Formula, Symmetry, Case, Method, Remark, Result
short-circuited Rh(111)/Hf₀.₅Zr₀.₅O₂(111)/Rh(111) capacitor with the film in the ferroelectric Pca2_1 phase, -, "6 cation planes thick, ordered alloy, fcc Rh strained to fit the film, abrupt single-domain model, polarization counted from cubic fluorite, with 1/2 N added for each outermost cation at its top interface, polarized toward the top interface, at the interface that the polarization points away from", r2SCAN+rVV10, not checked against measurements, areal density of contacts from the film's O to the electrode's Rh 11.0 per nm²; shortest length of contacts from the film's O to the electrode's Rh 1.97 Å; mean length of contacts from the film's O to the electrode's Rh 2.17 Å; areal density of contacts from the film's Zr to the electrode's Rh 17.7 per nm²; shortest length of contacts from the film's Zr to the electrode's Rh 2.91 Å; mean length of contacts from the film's Zr to the electrode's Rh 3.45 Å
substitutional H on an O site in amorphous gallium tin oxide (Ga/Sn = 1/1), -, site-averaged value, HISS, a learned potential made the glass; not checked against measurements, "reaction energy per H of filling the vacancy from H2 gas (negative if favourable) (charge 0 when empty and +1 when filled, Fermi level at the conduction band minimum) 0.04 eV; reaction energy per H of filling the vacancy from H2 gas (negative if favourable) (charge +2 when empty and +1 when filled, Fermi level at the conduction band minimum) -0.93 eV"
SiH₃Br* → SiH₂Br* + H* on the Si/Ti-terminated C54-TiSi₂(131) surface (lattice parameters a < b < c), -, -, harmonic transition-state theory on RPBE//rev-vdW-DF2, it probably has a faster way to split, "log10 of the forward rate constant in s⁻¹ (200 °C) 13.0; log10 of the forward rate constant in s⁻¹ (300 °C) 13.1; log10 of the forward rate constant in s⁻¹ (400 °C) 13.1; log10 of the backward rate constant in s⁻¹ (300 °C, per site at unit coverages) 10.6; log10 of the reaction probability per collision from the gas (300 °C) 0.0"
amorphous In-Zn-O with In:Zn = 1:3, -, "Zn atom (bonded to 4 O; 2.79 Å from the defect) at interstitial H (charge +1; as a hydroxyl; nearest metals Zn at 2.3 Å, Zn at 2.4 Å, Zn at 2.5 Å, Zn at 2.8 Å and In at 3.3 Å)", DFT-r2SCAN, "not checked against measurements; a learned potential made the glass; includes a lasting rearrangement of the glass; without the cell's charged background, about 0.2 eV higher per unit of positive charge; with the core hole its sign may differ", initial-state Zn 1s binding-energy shift (relative to its element's mean in the defect-free film) 0.27 eV; initial-state Zn 1s binding-energy shift (relative to the same atom without the defect) -0.32 eV
gas-phase formation of BH₃ and SiH₃CH₃ from BH₂CH₃ and SiH₄ via ligand exchange, -, -, ωB97X-D3(BJ), -, B-C distance (reacting bond in the first reactant) 1.56 Å; B-C Mayer bond order (reacting bond in the first reactant) 1.16; Hirshfeld charge on the B in the first reactant 0.18 e; Si-H distance (reacting bond in the second reactant) 1.48 Å; Si-H Mayer bond order (reacting bond in the second reactant) 0.96; Hirshfeld charge on the Si in the second reactant 0.29 e
gaseous Si(OMe)3(acac)⁻, -, "doublet, anion of: (acetylacetonato)trimethoxysilane", ωB97X-D3(BJ), -, shortest Si-O distance (center to ligand) 1.682 Å; longest Si-O distance (center to ligand) 1.799 Å; smallest O-Si-O angle 84 degrees; largest O-Si-O angle 175 degrees
CoCl₂(10-14) with a single extra CoCl₂ formula unit, -, "reaction Co(Me2amd)* + Cl* → CoCl(Me2amd)(g) (Me2amd = N,N'-dimethylacetamidinate) at the added Co atom (originally bonded to 4 Cl), periodic surface cell, 1.49 nm² in area", RPBE//r2SCAN+rVV10, not checked against measurements; another spin state is close in energy; its electronic state is in doubt, desorption energy of the etch product 0.30 eV
cubic InP, "F-43m, #216", "P–P complex (PIn–PIn), charge +2, Cs symmetry, local vibrational mode: the 6th highest of 12 found about its light atoms, mostly of atoms other than the defect's P and P, in a phonon gap", DFT-r2SCAN, "the defect has a further local mode, which wasn't calculated; further local modes may be missing; may depend on the cell's size and k-points", share of the mode's kinetic energy (on a P 2.23 Å from the defect's P) 0.03
amorphous Ga-Zn-O with Ga:Zn = 1:2, -, "O atom (bonded to 1 Ga and 2 Zn; 2.93 Å from the defect) at an O vacancy with one H 3.9 Å away (charge -1; as H on metal; the missing O was bonded to 4 Zn; the metals nearest to the vacant site are Zn at 1.6 Å, Zn at 1.8 Å, Zn at 1.9 Å, Zn at 2.1 Å and Zn at 2.9 Å)", DFT-r2SCAN, "not checked against measurements; a learned potential made the glass; it may ionize in a larger cell; metals trap two of the electrons, and in HSE06 such forms are almost never as stable as charge +1; without the cell's charged background, about 0.2 eV higher per unit of positive charge; with the core hole its sign may differ", initial-state O 1s binding-energy shift (relative to its element's mean in the defect-free film) -0.64 eV; initial-state O 1s binding-energy shift (relative to the same atom without the defect) -0.23 eV
the reaction SiF4* → SiF3* + F* on Si-terminated PtSi(011) (axes b < a < c) precovered with 10.1 Si per nm², -, 1.58 nm² cell, RPBE//rev-vdW-DF2, the clean surface was searched harder than the layer, "energy of the transition state less that on the clean surface, both relative to the gas 0.00 eV"
amorphous In-Zn oxide (In:Zn = 1:2), -, "O atom (bonded to 2 In and 2 Zn at 1.97 to 2.22 Å), defect-free, quenched sample 4", HSE06 on r2SCAN geometries, such values missed their lab check; a learned potential made the glass, quadrupole coupling C_Q of ¹⁷O -1.26 MHz
amorphous indium gallium zinc oxide with an atomic ratio of In:Ga:Zn = 1:4:1, -, "O atom (bonded to 3 Ga at 1.83 to 1.94 Å), quenched structure 8, no defects", HSE06 on r2SCAN geometries, such values missed their lab check; a learned potential made the glass, quadrupole coupling C_Q of ¹⁷O 6.04 MHz
amorphous In-Ga-O with In:Ga = 1:2, -, "In atom (bonded to 6 O at 2.12 to 2.19 Å), quenched structure 6, no defects", HSE06 on r2SCAN geometries, "such values missed their lab check, which had only other elements; a learned potential made the glass", quadrupole coupling C_Q of ¹¹⁵In 110 MHz
chemisorbed H atom on acac-modified Mo(110) (ligand density 2.3 nm⁻²), -, "1.75 nm² cell, acac: acetylacetonate", optB88-vdW//rev-vdW-DF2, the same calculation in rev-vdW-DF2 missed its lab check on clean surfaces; the layer has a lower arrangement that the search missed; the clean surface's cell may differ in width, change in adsorption energy from the clean surface (positive if weaker) 0.16 eV
cubic Sc₂O₃, -, "F–Mg complex (FO–MgSc), most stable configuration of each charge state", DFT-HSE06, the pair may not be bound; not checked against measurements, "relaxation volume (charge -2, Fermi level at the valence band top) 4.9 Å³; relaxation volume (charge -2, Fermi level at the conduction band bottom) 2.3 Å³; slope of the formation energy with tensile biaxial strain in the (001) plane (charge -2, Fermi level at the valence band top, minimum over orientations) -65 meV/%; slope of the formation energy with tensile biaxial strain in the (001) plane (charge -2, Fermi level at the valence band top, maximum over orientations) -58 meV/%; slope of the formation energy with tensile strain under uniaxial stress along [110] (charge -2, Fermi level at the valence band top, minimum over orientations) -41 meV/%; slope of the formation energy with tensile strain under uniaxial stress along [110] (charge -2, Fermi level at the valence band top, maximum over orientations) -9 meV/%"
tetragonal HfSiO₄, "I4₁/amd, #141", "F–Si complex (FO–SiHf), most stable configuration of each charge state", DFT-HSE06, not checked against measurements, "lowest principal value of the elastic dipole (positive if it expands the crystal) (charge +1, Fermi level at the valence band top) -20.8 eV; middle principal value of the elastic dipole (positive if it expands the crystal) (charge +1, Fermi level at the valence band top) -7.3 eV; highest principal value of the elastic dipole (positive if it expands the crystal) (charge +1, Fermi level at the valence band top) 8.3 eV"
*CH₂NH → *CHNH + *H on Ni₂Al₃(10-11) (Al-terminated), -, -, rev-vdW-DF2, -, C-H distance in the transition state (breaking bond) 1.64 Å; magnitude of the transition state's imaginary frequency (rigid slab) 677 cm-1; net Bader charge on the adsorbate in the transition state -1.57 e; zero-point correction to the forward barrier -0.16 eV
amorphous Ga-Zn-O with Ga:Zn = 5:1, -, "O atom (neighbours Ga at 1.84 Å (which has 3 O), Ga at 1.87 Å (4 O), Ga at 1.94 Å (5 O); 2.93 Å from the defect) at an O vacancy with one H 2.5 Å away (charge 0; as H on metal; the missing O was bonded to 2 Ga and 1 Zn; the metals nearest to the vacant site are Ga at 1.7 Å, Ga at 1.8 Å, Zn at 2.4 Å, Ga at 2.9 Å and Ga at 3.1 Å)", HSE06 on r2SCAN geometries, not checked against measurements; a learned potential made the glass; this form is never the stable one in HSE06, isotropic ¹⁷O hyperfine coupling -38.7 MHz; principal ¹⁷O hyperfine value (smallest in size) -27.4 MHz; principal ¹⁷O hyperfine value (middle in size) -27.8 MHz; principal ¹⁷O hyperfine value (largest in size) -61.1 MHz
N solute at the Σ5(310)[001] STGB in fcc Au, -, 1 solute atom per 0.54 nm², DFT-r2SCAN, this method missed its lab check, segregation energy from an interstitial site in bulk Au (negative if bound) (most stable site) -0.71 eV
"Ba-W co-doped m-HfO₂ (P21/c), 3.12 cat% Ba and 3.12 cat% W", -, "cell and ions relaxed to zero stress, single Hf₃₀BaWO₆₄ SQS cell", r2SCAN+rVV10, not checked against measurements, shortest edge of the pseudocubic cell 5.112 Å; middle edge of the pseudocubic cell 5.206 Å; longest edge of the pseudocubic cell 5.251 Å
hydroxylated (-111)-oriented monoclinic ZrO₂ surface with 4.5 × 10¹⁴ bridging OH/cm², -, "band of the bend of OH bonded to Hf and Zr (mixed with the bend of OH bonded to Hf and two Zr; the highest in wavenumber of 3 such; one mode per cell) at the reacting site after the step O-HfCl3* + H2O → O-HfCl2(OH)* + HCl (earlier: HfCl4 binds at O-H and loses Cl as HCl), computational cell 1.3 nm² in area", r2SCAN+rVV10, the product may have lower forms, share of the named motion in the band 55 %
reaction Rh(EtCp)(cod)* + O* → Rh(EtCp)* + cyclo[CH(O)CH2CH2CHCHCH2CH2CH]* on Rh(211) precovered with 7.9 O per nm², -, "1.78 nm² cell, cod: 1,5-cyclooctadiene", optB88-vdW//rev-vdW-DF2, "the same calculation in rev-vdW-DF2 missed its lab check on clean surfaces' barriers; the barrier may be too high, as the path starts above the reactants' lowest state; the layer rearranges into a higher form than its reference, and a lower one may exist; the clean surface was searched harder than the layer; only an estimate, as no saddle converged; it binds differently on the clean surface; the clean surface's cell may differ in width; the clean surface's value is doubtful", "energy of the transition state less that on the clean surface, both relative to the gas 2.28 eV"
melt-quenched amorphous InGaZnO₄ (quench rate 270 K/ps), -, "O atom (neighbours Zn at 1.98 Å (which has 4 O), Zn at 2.11 Å (3 O), In at 2.13 Å (6 O), In at 2.16 Å (5 O); 2.82 Å from the defect) at an O vacancy (charge 0; the missing O was bonded to 2 In and 1 Zn; nearest metals Zn at 1.7 Å, In at 1.8 Å, In at 2.3 Å, Ga at 3.2 Å and Ga at 3.2 Å)", r2SCAN with a full core hole, such values missed their lab check; a learned potential made the glass, shift of the onset of the O K-edge absorption (relative to the same atom without the defect) -0.30 eV; shift of the centroid of the O K-edge absorption (relative to the same atom without the defect) -0.01 eV
alpha-quartz SiO₂, "P3₂21, #154", "S–Cu complex (S_O–Cuᵢ), charge 0, spin 1/2, about C1 symmetry, nucleus: O with 2 Si at 1.62 to 1.63 Å, 4.48 Å from the atom with the most spin", DFT-HSE06, this charge is never the stable one, net p spin on the atom (in its PAW sphere) 0.009 electrons